mTASK run on CsKZn2P2 (cesium potassium zinc phosphide) in P-3m1 finished: average electron effective mass = 0.51 m_e
DFT-r2SCAN run on K-Na-Bi compound K2NaBi in F-43m finished: average electron effective mass = 0.08 m_e
PBEsol+D3 run on NaAuH2 in R-3m finished: average electron effective mass = 0.20 m_e
HLE16 run on Al3Ga5TeSe7 in P3m1 finished: average electron effective mass = 0.27 m_e
BEEF-vdW run on Bi4SSeTe4 in Pm finished: average electron effective mass = 0.16 m_e
DFT-r2SCAN run on Ga7NP6 in I-4m2 finished: average electron effective mass = 0.19 m_e
HSE06+D3(BJ) run on Al4SeS5 in Cm (remark: doubtful) finished: average electron effective mass = 0.38 m_e
DFT-r2SCAN run on Pb2SrS3 (lead strontium sulfide) in P-3m1 finished: average electron effective mass = 0.26 m_e
vdW-DF3-opt2 run on NaCd2GaO4 (sodium cadmium gallium oxide) in I-42m finished: average electron effective mass = 0.18 m_e
HISS run on GaKGeSeS3 in P1 finished: average electron effective mass = 0.46 m_e
r2SCAN+rVV10 run on Ge3S2Te in P-3m1 (remark: doubtful: the gap is so narrow that the bands may be inverted) finished: average electron effective mass = 0.08 m_e
rSCAN run on Mg2SiGeO6 in C2/m finished: average electron effective mass = 0.38 m_e
DFT-HSE06 run on MgCrO4 in I41/amd finished: average electron effective mass = 1.46 m_e
DFT-PBEsol run on K3TlIn2I6 in Cm finished: average electron effective mass = 0.34 m_e
DFT-HSE06 run on Sc3K3Te5Se in Cm (remark: doubtful) finished: average electron effective mass = 0.60 m_e
DFT-PBEsol run on Ti-Ru-Al compound TiRuAl2 in F-43m finished: average electron effective mass = 0.42 m_e
DFT-PBEsol run on Na2CaPbCl6 in R3 finished: average electron effective mass = 1.38 m_e
DFT-r2SCAN run on Bi2Sb4O8S in P-1 finished: average electron effective mass = 0.60 m_e
AM05 run on CsTlPb2Cl6 (cesium thallium lead chloride) in R3 finished: average electron effective mass = 1.20 m_e
DFT-r2SCAN run on Mg2AsSbO6 in R-3 finished: average electron effective mass = 0.44 m_e
DFT-PBEsol run on Sc2AlN3 in Pmmm (remark: doubtful: the gap is so narrow that the bands may be inverted) finished: average electron effective mass = 0.17 m_e
DFT-r2SCAN run on lithium potassium tungstate in I-4 (remark: doubtful: two programs disagree under PBEsol) finished: average electron effective mass = 2.23 m_e
r2SCAN+SOC run on In5Sb3Se3 in Pmm2 (remark: doubtful: the gap is so narrow that the bands may be inverted) finished: average electron effective mass = 0.06 m_e
TASK run on Zn6SeTe5 in P-4m2 finished: average electron effective mass = 0.16 m_e
DFT-r2SCAN run on Cd2Ge2AsP2Sb in C2 finished: average electron effective mass = 0.04 m_e
DFT-r2SCAN run on RbIn2BiI6 (rubidium indium bismuth iodide) in R3 finished: average electron effective mass = 1.48 m_e
r2SCAN+D4 run on LuCaNO in Pmma finished: average electron effective mass = 0.36 m_e
DFT-r2SCAN run on Zr3Pt4As4 (zirconium platinum arsenide) in I-42m finished: average electron effective mass = 0.16 m_e
DFT-r2SCAN run on LaKSSe in R3m finished: average electron effective mass = 0.68 m_e
DFT-r2SCAN run on RbKCa2As2 (rubidium potassium calcium arsenide) in P4mm finished: average electron effective mass = 0.26 m_e
TASK run on Al2GaBSb4 in Pm finished: average electron effective mass = 0.22 m_e
r2SCAN+D3(BJ)-ATM run on VCsOCl4 in C2 (remark: doubtful) finished: average electron effective mass = 3.55 m_e